Calculated properties

a-Zr17.8Si11.3La5.1O65.8 by r²SCAN with HSE06's shift (remark: a learned potential made the glass) => calculated Tauc band gap 5.45 eV, index of refraction (n) for 633 nm light 1.964
a-AsTe (atomic ratio As:Te = 34:66) by r²SCAN with HSE06's shift (remark: a learned potential made the glass; this method failed a lab check: Tauc gap, between like materials) => calculated Tauc band gap 0.668 eV
amorphous Si52Al34B14 oxynitride with 45% N by r²SCAN with HSE06's shift (remark: a learned potential made the glass) => calculated Tauc band gap 5.10 eV, index of refraction (n) for 633 nm light 1.772
amorphous Ta54Al21W19Ti6 oxide by r²SCAN with HSE06's shift (remark: a learned potential made the glass) => calculated Tauc band gap 4.30 eV, index of refraction (n) for 633 nm light 1.979
a-Si26.5Ca10.3O63.2 by r²SCAN with HSE06's shift (remark: a learned potential made the glass) => calculated Tauc band gap 6.67 eV, index of refraction (n) for 633 nm light 1.569
a-In26.3Sn8.3Zn4.7O60.7 by r²SCAN with HSE06's shift (remark: a learned potential made the glass) => calculated Tauc band gap 1.97 eV, index of refraction (n) for 633 nm light 2.136
amorphous Si62Mg17Ba11Al10 oxynitride with 20% N by r²SCAN with HSE06's shift (remark: a learned potential made the glass) => calculated Tauc band gap 5.19 eV, index of refraction (n) for 633 nm light 1.666
a-GeAsTe (atomic ratio Ge:As:Te = 44:20:36) by r²SCAN with HSE06's shift (remark: a learned potential made the glass; this method failed a lab check: Tauc gap, between like materials) => calculated Tauc band gap 0.438 eV
a-Si0.7Mg0.3OxNy (N/(N+O) = 0.6) by r²SCAN with HSE06's shift (remark: a learned potential made the glass) => calculated Tauc band gap 4.99 eV, index of refraction (n) for 633 nm light 1.845
a-La11Al2.5Te22.1O64.4 by r²SCAN with HSE06's shift (remark: a learned potential made the glass) => calculated Tauc band gap 3.74 eV, index of refraction (n) for 633 nm light 2.038
amorphous Nb54Ta37Hf9 oxide by r²SCAN with HSE06's shift (remark: a learned potential made the glass) => calculated Tauc band gap 4.25 eV, index of refraction (n) for 633 nm light 2.130
a-Al16.6Ti10.1Hf9.4O63.9 by r²SCAN with HSE06's shift (remark: a learned potential made the glass) => calculated Tauc band gap 4.29 eV, index of refraction (n) for 633 nm light 2.006
a-Al29.8La15.4O29.1N25.8 by r²SCAN with HSE06's shift (remark: a learned potential made the glass) => calculated Tauc band gap 3.70 eV, index of refraction (n) for 633 nm light 2.094
amorphous Sb47As15Te29S9 by r²SCAN with HSE06's shift (remark: a learned potential made the glass; this method failed a lab check: Tauc gap, between like materials) => calculated Tauc band gap 0.592 eV
a-Al36.7Hf2.8O60.6 by r²SCAN with HSE06's shift (remark: a learned potential made the glass) => calculated Tauc band gap 5.89 eV, index of refraction (n) for 633 nm light 1.719
a-Al26.2Si7.7Lu4.6O61.5 by r²SCAN with HSE06's shift (remark: a learned potential made the glass) => calculated Tauc band gap 5.93 eV, index of refraction (n) for 633 nm light 1.676
a-Si23.6P8.3O68.1 by r²SCAN with HSE06's shift (remark: a learned potential made the glass) => calculated Tauc band gap 7.71 eV, index of refraction (n) for 633 nm light 1.483
a-GeS4 by r²SCAN with HSE06's shift (remark: a learned potential made the glass; this method failed a lab check: Tauc gap, between like materials) => calculated Tauc band gap 2.43 eV
a-GeAsSe (atomic ratio Ge:As:Se = 30:25:45) by r²SCAN with HSE06's shift (remark: a learned potential made the glass; this method failed a lab check: Tauc gap, between like materials) => calculated Tauc band gap 1.28 eV
a-Si27.3Sr11.7O50N11 by r²SCAN with HSE06's shift (remark: a learned potential made the glass) => calculated Tauc band gap 5.53 eV, index of refraction (n) for 633 nm light 1.669
a-GeTeSe (atomic ratio Ge:Te:Se = 33:50:17) by r²SCAN with HSE06's shift (remark: a learned potential made the glass; this method failed a lab check: Tauc gap, between like materials) => calculated Tauc band gap 0.693 eV
amorphous Ta68Hf32 oxide by r²SCAN with HSE06's shift (remark: a learned potential made the glass) => calculated Tauc band gap 4.78 eV, index of refraction (n) for 633 nm light 2.050
amorphous Si63Mg24B13 oxide by r²SCAN with HSE06's shift (remark: a learned potential made the glass) => calculated Tauc band gap 6.49 eV, index of refraction (n) for 633 nm light 1.507
a-Hf16.6Ta9.4Mg8.7O65.3 by r²SCAN with HSE06's shift (remark: a learned potential made the glass) => calculated Tauc band gap 5.14 eV, index of refraction (n) for 633 nm light 2.040
a-Hf20.8Zr11.1La1.7O66.4 by r²SCAN with HSE06's shift (remark: a learned potential made the glass) => calculated Tauc band gap 5.18 eV, index of refraction (n) for 633 nm light 2.134
amorphous Si50Al30Ge20 oxide by r²SCAN with HSE06's shift (remark: a learned potential made the glass) => calculated Tauc band gap 5.67 eV, index of refraction (n) for 633 nm light 1.543
a-Hf14.5Al11.5La11.1O62.9 by r²SCAN with HSE06's shift (remark: a learned potential made the glass) => calculated Tauc band gap 5.80 eV, index of refraction (n) for 633 nm light 1.966
a-GeSeS (atomic ratio Ge:Se:S = 33:27:40) by r²SCAN with HSE06's shift (remark: a learned potential made the glass; this method failed a lab check: Tauc gap, between like materials) => calculated Tauc band gap 1.92 eV
amorphous Hf45Al26Zr21La8 oxide by r²SCAN with HSE06's shift (remark: a learned potential made the glass) => calculated Tauc band gap 5.37 eV, index of refraction (n) for 633 nm light 2.031
a-B25.6Mg9.4Si7.7O45.9N11.5 by r²SCAN with HSE06's shift (remark: a learned potential made the glass) => calculated Tauc band gap 6.18 eV, index of refraction (n) for 633 nm light 1.601
a-Hf18.9Al9.8Si6.3O65 by r²SCAN with HSE06's shift (remark: a learned potential made the glass) => calculated Tauc band gap 5.80 eV, index of refraction (n) for 633 nm light 1.848
amorphous Zr63Hf37 oxide by r²SCAN with HSE06's shift (remark: a learned potential made the glass) => calculated Tauc band gap 5.08 eV, index of refraction (n) for 633 nm light 2.169